Calculated properties

At the r2SCAN meta-GGA level, CaAl2O4 [P21] shows an εs of 8.7.
At the r2SCAN+rVV10 level, RbTl₂BSe₃ [P2₁/c] shows an enthalpy of formation of -0.62 eV per atom.
According to HSE06 hybrid DFT, tin(IV) dichloride difluoride (SnCl₂F₂) [P2/c] has a calculated Eg^dir of 3.88 eV.
Experiment gives BN (phase not stated) a band gap of 6.0 eV (indirect). At the HSE06 hybrid DFT level, boron nitride (BN) [P-6m2] shows a calculated band gap Eg of 4.70 eV.